Ru(0001) with no preadsorbed species, band of the bend of CH bonded to two C and Ru (mixed with the bend of CH bonded to two C; the 3rd highest in wavenumber of 6 such; 2 modes per cell) at the reacting site before the step C5H5* + H* → CpH (earlier: CpH dissociates at a bond to H), 1.0 nm² cell by r2SCAN+rVV10 (remark: such values missed their lab check in r2SCAN+rVV10) -> mean harmonic wavenumber weighted by IR intensity 1051 cm⁻¹, harmonic frequency with H replaced by D 785 cm⁻¹
wurtzite BeO (P63mc), B-H pair (B_Be–H_i), charge 0, Cs symmetry by PBEsol at r2SCAN's lattice -> H-B bond distance at the defect site 1.164 Å
CH3O on CoSi2(110) with mixed Co/Si termination, 1.21 nm² cell by optB88-vdW//rev-vdW-DF2 (remark: not checked against measurements; the surface itself rearranges; at best metastable in rev-vdW-DF2; may be far too high, as forms that rebuild the surface were set aside) -> Ē_f per adsorbate (θ = 13.2 nm⁻², zero of energy: CH4(g), H2O(g), H2(g)) 0.76 eV
gas-phase dissociative ionization e⁻ + Ru(NH2)(hfac)(CO)2 → Ru(hfac)(CO)2⁺ + NH2 + 2 e⁻, hfac: hexafluoroacetylacetonato by ωB97M-V//ωB97X-D3(BJ) (remark: not checked against measurements) -> reaction threshold energy from thermochemistry at 0 K 10.49 eV
breaking of the Si-O bond in a cluster model of SiO2, Si(OH)2F-OSi(OH)3, on reaction with HF in the aqueous phase, 2 further explicit waters, etchant at 1 mol/L, associative path by r2SCAN-D4/SMD//B3LYP-D4 (remark: this method missed its lab check) -> complexation free energy at 25 °C (reactant complex minus separated reactants) 2.0 kJ mol⁻¹, Gibbs energy of activation for TS1 measured from the separated reactants (Si-F formation and H transfer, 25 °C) 32.3 kJ mol⁻¹, Gibbs free energy of the first intermediate (adduct) relative to the separated reactants at 25 °C 19.2 kJ mol⁻¹, free energy of the hydrogen-transfer transition state TS2 with respect to the isolated reactants at 25 °C 28.7 kJ mol⁻¹, second-intermediate free energy referenced to the free reactants (adduct, 25 °C) 27.5 kJ mol⁻¹, Gibbs free energy of TS3 (Si-O bond cleavage) relative to the separated reactants at 25 °C 32.9 kJ mol⁻¹
clean (100) surface of germanium with p(2×2) ordering of buckled dimers, Ti atom (in C6H18N3Ti; bonded to 3 N, and to Ge of the surface) of the adsorbed product of the step Ti(NMe2)4 → Ti(NMe2)3* + NMe2*, coverage 0.78 per nm² by PBEsol ΔSCF on r2SCAN+rVV10 geometries (remark: its lab check passed, but had no case like this; its calibration, in a metal, may not carry over; the product may have lower forms; less sure, as electrons probably drifted into a level that the hole pulls down; less sure for a transition metal in a compound) -> BE(Ti 2p3/2) relative to E_vac of the surface prior to adsorption (single-line experimental calibration) 460.14 eV
monoclinic Ga2O3, Ca-Sn pair (CaGa–SnGa), charge +1, spin 1/2, on the Ga site with 6 O at a mean 2.00 Å and the Ga site with 6 O at a mean 2.00 Å, about C1 symmetry, nucleus: Ga with 4 O at 1.81 to 1.90 Å, 1.9 Å from the atom with the most spin by DD-PBE0 on HSE06 geometries (remark: the isotropic part lacks core polarization) -> Fermi contact term for ⁶⁹Ga -73.9 MHz, b(⁶⁹Ga) (axial hf term, A∥ = a + 2b) 1.96 MHz
hexagonal InN, Br atom occupying a N lattice site (BrN), with the pure elements as reservoirs by HSE06 (remark: an unsure finite-size correction; not checked against measurements) -> midgap formation energy -1.58 eV, preferred defect charge q with the electron chemical potential at mid-gap 2 e, formation energy in the +2 charge state with the Fermi level at the valence band maximum -2.26 eV
interstitial H in amorphous In-W oxide (In:W = 14:1), 156-atom sample no. 5 by HSE06 (relaxed in HSE06) + transition-state theory with r2SCAN prefactors (remark: a learned potential made the glass; the activation energy is too high, to judge by measurements on In-Ga-Zn oxides) -> log10 of the defect diffusion coefficient in cm²/s for charge state +1 at 100 °C -19.4, log10 of the defect diffusion coefficient in cm²/s for charge state +1 at 200 °C -15.5, log10 of the defect diffusion coefficient in cm²/s for charge state +1 at 300 °C -12.9, log10 of the defect diffusion coefficient in cm²/s for charge state +1 at 400 °C -11.1
bare Si(100) p(2x2) slab with tilted dimers, one impact of a neutral 35 eV Ar atom, incident along the normal, aimed at a point 0.1 Å from the middle of the widest gap between the top atoms, on a line that passes 2.00 Å from Si 1.4 Å below the top and 0.10 Å from Si 2.7 Å below the top, slab at 0 K, depths below the host's highest atom, negative above it by r2SCAN molecular dynamics (remark: one trajectory, not a mean) -> potential energy gain after 1 fs -0.02 eV, potential energy gain after 6 fs 0.05 eV, potential energy gain after 11 fs 0.38 eV, potential energy gain after 16.1 fs 1.56 eV, potential energy gain after 21.3 fs 5.09 eV, potential energy gain after 26.9 fs 11.95 eV
amorphous Ga-Zn-O with Ga:Zn = 2:1, Zn atom (neighbours O at 1.90, 1.94 and 1.99 Å; H at 1.73 Å; nearest metal Ga at 2.63 Å; 1.73 Å from the defect) at an O vacancy with one H 2.8 Å away (charge -1; as H on metal; the missing O was bonded to 2 Ga and 1 Zn; the metals nearest to the vacant site are Ga at 1.5 Å, Ga at 1.5 Å, Zn at 2.6 Å, Ga at 3.5 Å and Zn at 3.5 Å) by LAK on r2SCAN geometries (remark: such values missed their lab check; a learned potential made the glass; metals trap two of the electrons) -> ⁶⁷Zn quadrupolar coupling constant C_Q -19.7 MHz, EFG tensor asymmetry 0.72
N2 on Cl/Rh(111) at an Cl precoverage of 6.0 atoms/nm², 1.01 nm² cell by r2SCAN+rVV10//rev-vdW-DF2 (remark: the same calculation in rev-vdW-DF2 missed its lab check on clean surfaces; the slab's lower magnetic state isn't used) -> adsorption energy E_ads (negative = bound) -0.74 eV, change in adsorption energy relative to the clean surface (positive = weaker binding) 0.01 eV
acetic acid adsorbed on bare amorphous HfO2, coverage 0.84 per nm², intact by HSE06-D3//r2SCAN+rVV10 (remark: not checked against measurements; one small patch, and a learned potential made the glass; at best metastable, as a reacted form is lower in r2SCAN+rVV10) -> adsorption energy (negative if bound) -1.89 eV
α-cristobalite SiO2(101) surface with 4.9 single silanol groups per nm², band of the bend of OH bonded to Si (mixed with the Si-O stretch of OH bonded to Si; the higher in wavenumber of 2 such; one mode per cell) at the reacting site before the step O-HfCl3* + NH3 → O-HfCl2(NH2)* + HCl (earlier: HfCl4 binds at O-H and loses Cl as HCl), 1.6 nm² cell by PBEsol (remark: not checked against measurements; rough, from few k-points) -> absolute IR intensity A per cell (E ∥ surface, both directions summed) 200 km/mol
cubic SrTiO3 (Pm-3m) with Hf at 6.25% of the Ti positions and a dopant density of 1.0 × 10²¹ /cm³, periodic array of neutral dopants, at the undoped r2SCAN lattice, no spin-orbit coupling by LAK on r2SCAN geometries (remark: the same calculation in HSE06 missed its lab check; forms that distort the whole host were lower) -> calculated energy gap change due to doping, between the band edges of host character 0.065 eV
monoclinic ZrO2(010) sandwiched between TiN(001) electrodes with an excess of 5.5 O atoms/nm², interstitial F (2.4 Å into the electrode from the electrode's outer plane; nearest its centre are F at 0.0 Å, Ti at 2.1 Å and Ti at 2.2 Å) in a stack by PBEsol on r2SCAN geometries (remark: atoms' shifts narrowly missed their lab check; one small model of the interface; includes a wider rearrangement of the stack; atoms move off their sites) -> defect-induced Ti 2p BE shift in the initial-state approximation (one atom, 2.1 Å from the defect center) -0.11 eV, initial-state contribution to the defect-induced Ti 2p binding-energy shift ΔE_B of an individual atom 2.2 Å from the defect center (algebraically lower of 2 distinct shifts at that distance) -0.21 eV, initial-state Ti 2p BE shift due to the defect for the atom with the higher of 2 distinct values 2.2 Å from its center -0.08 eV, initial-state contribution to the defect-induced Ti 2p binding-energy shift ΔE_B of an individual atom 2.5 Å from the defect center (algebraically lower of 2 distinct shifts at that distance) -0.20 eV, initial-state Ti 2p BE shift due to the defect for the atom with the higher of 2 distinct values 2.5 Å from its center -0.13 eV, defect-induced N 1s BE shift in the initial-state approximation (one atom, 2.5 Å from the defect center) 0.45 eV
gaseous Zn(dmp)2, name: bis(3-dimethylaminopropyl)zinc by binary-encounter-Bethe (BEB) theory on Hartree-Fock orbitals with an ωB97M-V threshold (remark: not checked against measurements) -> total EI cross section (8 eV) 0.114 Å², total EI cross section (10 eV) 0.798 Å², total EI cross section (12 eV) 1.75 Å², total EI cross section (15 eV) 4.55 Å², total EI cross section (20 eV) 11.3 Å², total EI cross section (30 eV) 21.9 Å²
bare GaAs(110), F atom (bonded to Ga of the surface; F-surface Ga 1.76 Å) of reacted NF3 (split into FN (on As and Ga) and 2 × F (on Ga)), coverage 0.74 per nm² by r2SCAN ΔSCF on r2SCAN+rVV10 geometries (remark: not checked against measurements; other products may be lower) -> F 1s binding energy minus that of F bonded to N in gaseous NF3 -6.32 eV, initial-state component of the F 1s binding energy shift with respect to F bound to N in gaseous NF3 -3.74 eV, final-state effect on the F 1s core-electron binding energy shift from F bonded to N in gaseous NF3 -2.58 eV
gas-phase dissociative ionization e⁻ + PMe2(SiMe3) → PMe(SiMe3) + CH3⁺ + 2 e⁻ by CCSD(T)//ωB97X-D3(BJ) (remark: not checked against measurements) -> reaction threshold energy from thermochemistry at 0 K 12.84 eV
4H-SiC, Al-vacancy pair (AlSi–VC), on the hexagonal site of C and the quasi-cubic site of Si, net spin 1 μB at charge 0 and 0 μB at charge -1 by HISS + one-dimensional multiphonon theory with HSE06 coupling (remark: the spin is unsure; such values missed their lab check badly, and real capture can be far faster) -> direct nonradiative multiphonon electron capture cross section at room temperature, initial charge state 0 1.1e-14 cm²
aqueous cleavage of the Si-H bond of Si(OSiH3)(SiH3)2-H (a cluster model of silicon's native oxide) by acid hydrolysis with H3O⁺, 3 further explicit waters, etchant at 1 mol/L, direct path with no adduct by r2SCAN-D4/SMD//B3LYP-D4 (remark: this method missed its lab check; probably too high, as the hydronium must stay beside the bond) -> complexation free energy at 25 °C (reactant complex minus separated reactants) 40.1 kJ mol⁻¹, G(product complex) − G(separated reactants) at 25 °C -27.9 kJ mol⁻¹
Si–O bond cleavage by H2O in the tin silicate cluster Si(OH)3-OSn(OH)3 in aqueous solution, 3 further explicit waters, in pure water, associative path by ωB97M-V/C-PCM//B3LYP-D4 (remark: this method missed its lab check; in ωB97M-V/SMD it lies below a neighboring minimum, so is no barrier from that side; includes the metal's uptake of water; the metal may hold too few waters; forms with a further bridge, which can be much lower, were left out) -> relative Gibbs energy of TS1 (Si-O formation, 25 °C, separated reactants taken as zero) 12.8 kJ mol⁻¹
wurtzite Al0.67Sc0.33N(0001) thin-film capacitor with its top and bottom Mo(110) electrodes shorted together, 8 cation planes thick, ordered alloy with zigzag chains of the rarer cation, bcc Mo strained to fit the film, single domain, with 1/3 F added for each outermost cation at its top interface, polarized toward the top interface, at the interface that the polarization points toward by r2SCAN+rVV10 (remark: not checked against measurements) -> N_contacts/A for Al(film)–Mo(electrode) 7.2 per nm², minimum distance between Al in the film and Mo in the electrode 2.92 Å, avg. contact length, film Al to electrode Mo 3.05 Å
amorphous Ga-Zn-O with Ga:Zn = 1:1, Ga atom (bonded to 4 O; 3.46 Å from the defect) at an O vacancy with one H 2.4 Å away (charge -1; as H on metal; the missing O was bonded to 1 Ga and 2 Zn; the metals nearest to the vacant site are Ga at 1.4 Å, Zn at 1.6 Å, Zn at 1.7 Å, Ga at 3.3 Å and Ga at 3.4 Å) by LAK on r2SCAN geometries (remark: such values missed their lab check; a learned potential made the glass; metals trap two of the electrons) -> ⁷¹Ga quadrupole coupling constant (C_Q) 20.7 MHz
monoclinic ZrO2 (P21/c), Si on Zr's site next to Y on Zr's site, charge 0, spin 1/2, about C1 symmetry, nucleus: Zr with 7 O at 2.05 to 2.22 Å, 2.19 Å from the atom with the most spin by DD-PBE0 on HSE06 geometries (remark: a lower, rearranged state exists; the isotropic part is numerically unsure by about 3 MHz; the isotropic part lacks core polarization) -> isotropic component of the ⁹¹Zr hyperfine tensor 13.9 MHz
aqueous cleavage of the Si-O bond of Si(C(CH3)3)(OH)2-OSiH3 (a cluster model of a low-k film or a silane's monolayer) by water, 3 further explicit waters, in pure water, associative path by r2SCAN-D4/SMD//B3LYP-D4 (remark: this method missed its lab check) -> ΔG‡ at 25 °C (maximum rise in G from the reactants or any prior minimum) 105.1 kJ mol⁻¹, log10 k (Eyring, per bond, k in s⁻¹, 25 °C, pure water) -5.6
Ni3Si (Pm-3m), Co diffusing by the vacancy mechanism, on Ni's site, paired with a vacancy of Ni by RPBE on r2SCAN geometries (remark: not checked against measurements) -> solute–vacancy binding energy (positive = attractive) 0.03 eV
the reaction Si2H6* + Cl* → SiH3SiH2* + HCl* on Ni-terminated δ-Ni2Si(100) (axes b < a < c) precovered with 5.7 Cl per nm², 1.05 nm² cell by optB88-vdW//rev-vdW-DF2 (remark: the same calculation in rev-vdW-DF2 missed its lab check on clean surfaces' barriers; an adsorbed state may be short-lived; the layer rearranges into a higher form than its reference, and a lower one may exist; an adsorbate has partly split) -> reverse barrier height, E_b,rev, from products at infinite separation on the surface 1.38 eV
Cu(111) slab with adsorbed Al(acac)(CH3)2, acac: acetylacetonate by detailed balance with unit sticking on optB88-vdW//rev-vdW-DF2 (remark: the same calculation in rev-vdW-DF2 missed its lab check on binding energies) -> log10(k_d/s⁻¹) for desorption at 200 °C 7.9, log10(k_d/s⁻¹) for desorption at 300 °C 9.5, log10(k_d/s⁻¹) for desorption at 400 °C 10.5
pristine Ta-terminated θ-TaN (0001) surface, ordered monolayer of the carboxylic acid C11H5F17O2 (R-COOH → RCOO* + ½ H2, R = 1H,1H,2H,2H-perfluorodecyl) by r2SCAN+rVV10 on rev-vdW-DF2 geometries (remark: not checked against measurements; the uncoated surface has a lower, rebuilt form; a small difference, which magnifies errors; at one density or more, a carboxylate has bent over, and binds through its carbon too) -> incremental reaction energy per added molecule (2.69 → 3.36 nm⁻², negative if exothermic) -4.6 eV, incremental reaction energy per added molecule (3.36 → 3.84 nm⁻², negative if exothermic) -1.5 eV
dissociation of adsorbed HCHO into adsorbed CH2 and O on PF3-precovered Ir(111) (2.9 PF3 per nm²), 1.03 nm² cell by optB88-vdW//rev-vdW-DF2 (remark: the same calculation in rev-vdW-DF2 missed its lab check on clean surfaces' barriers; any barrier to entering the layer is left out) -> apparent activation energy relative to the gas-phase reactant -0.07 eV
low-density non-crystalline InGaZnO4 (mass density 4.75 g/cm³), In atom (bonded to 5 O; to 6 O without the defect; 2.25 Å from the defect) at an O vacancy (charge +2; the missing O was bonded to 3 In and 1 Ga; nearest metals In at 2.0 Å, In at 2.2 Å, Ga at 2.4 Å, In at 2.8 Å and Zn at 3.6 Å) by r²SCAN (remark: such values missed their lab check, which had only other elements; a learned potential made the glass; includes a lasting rearrangement of the glass) -> indium-115 quadrupolar coupling C_Q -110 MHz, EFG tensor asymmetry 0.46